Calculated properties

Compound, Case, Theory, Remark, Result
added Mo atom in a-Al2SiO5, "charge +2, mean over cells", DFT-r2SCAN, a learned potential made the glass, Q_Bader(Mo) at the initial minimum of the migration path 1.45 e; total spin moment at the initial state (IS) of the hop 4 μB; nearest-neighbor distance of Mo in the initial state of migration 2.12 angstrom; initial-state strain energy of the glass matrix for migration 2.16 eV
added Mo atom in a-Ru50Ti50, "relaxed from the largest voids, mean over sites", DFT-r2SCAN, a learned potential made the glass, Bader charge of Mo at its equilibrium site -0.22 e